Simulation summary

At the HSE06 level, Mg on Hf's site next to interstitial H in HfO2 in Pca21 (remark: the host may rearrange around Mg_Hf(0)) shows a binding energy Eb for neutral defects (positive means attraction) of 4.99 eV.